| formula | system | functional | result |
|---|---|---|---|
| gaseous Mo(NMe2)2 | name: bis(dimethylamido)molybdenum | ωB97M-V//ωB97X-D3(BJ) | Mo 5s character of the excess-electron orbital in the relaxed anion 65 %; Mo 4d character of the excess-electron orbital in the relaxed anion 26 %; rms radius of the added electron's orbital at the anion equilibrium geometry 2.6 Å |
| gaseous Mo(PF3)2 | name: bis(trifluorophosphine)molybdenum | ωB97M-V//ωB97X-D3(BJ) | Mo 5s character of the excess-electron orbital in the relaxed anion 48 %; Mo 4d character of the excess-electron orbital in the relaxed anion 46 %; proportion of the added electron's orbital lying outside the occupied shells of the free atoms at the optimized anion geometry 5 %; rms radius of the added electron's orbital at the anion equilibrium geometry 1.9 Å |
| gaseous Mo(iPrCp) | name: (isopropylcyclopentadienyl)molybdenum | ωB97M-V//ωB97X-D3(BJ) | Mo 5s character of the excess-electron orbital in the relaxed anion 73 %; Mo 4d character of the excess-electron orbital in the relaxed anion 13 %; proportion of the added electron's orbital lying outside the occupied shells of the free atoms at the optimized anion geometry 9 %; rms radius of the added electron's orbital at the anion equilibrium geometry 2.4 Å |
| gaseous MoO(NMe2) | name: (dimethylamido)oxomolybdenum | ωB97M-V//ωB97X-D3(BJ) | Mo 5s character of the excess-electron orbital in the relaxed anion 61 %; Mo 4d character of the excess-electron orbital in the relaxed anion 28 %; O 2p character of the excess-electron orbital in the relaxed anion 4 %; proportion of the added electron's orbital lying outside the occupied shells of the free atoms at the optimized anion geometry 5 %; rms radius of the added electron's orbital at the anion equilibrium geometry 2.2 Å |